Computed values

[r2SCAN on HSE06 geometries] 4H-SiC (P63mc), Mg on Si's site next to O on C's site, 4H polytype, charge -1, spin 1/2, on the hexagonal site of C and the quasi-cubic site of Si, about Cs symmetry, nucleus: Si with 4 C at 1.89 to 1.90 Å, 2.7 Å from the atom with the most spin (remark: the isotropic part lacks core polarization): isotropic part of the ²⁹Si hyperfine tensor = -35.3 MHz, anisotropic ²⁹Si hyperfine constant b (A∥ = a + 2b) = -1.68 MHz
[r2SCAN on HSE06 geometries] diamond cubic Si (Fd-3m), Pt on Si's site next to S on Si's site, charge -1, spin 1/2, about Cs symmetry, nucleus: Si with 3 Si at 2.34 to 2.52 Å, 1 S at 2.66 Å and 1 Pt at 2.79 Å, 2.79 Å from the atom with the most spin (remark: this charge is never the stable one; the isotropic part lacks core polarization): isotropic part of the ²⁹Si hyperfine tensor = 12.3 MHz, anisotropic ²⁹Si hyperfine constant b (A∥ = a + 2b) = 0.36 MHz